Simulation summary

GeSi11 (Cm), +2.4% biaxial strain parallel to (001) by GFN1-xTB (tight binding) => mean atomic volume 23 Å³/atom